Simulation summary

hydroxylated (001) surface of monoclinic HfO₂ with 7.6 bridging OH groups per nm², N atom (bonded to 2 C and Hf, and to Hf of the surface; one of 2 alike) of intact adsorbed Hf(NMe2)4, adsorption density 0.95 nm⁻² / HSE06 ΔSCF on r2SCAN+rVV10 geometries (remark: its lab check passed, but had no case like this; at best metastable, as a reacted form is lower) / N 1s core-level binding energy (CLBE, from the surface's pre-adsorption vacuum level, aligned to one measured peak) 402.73 eV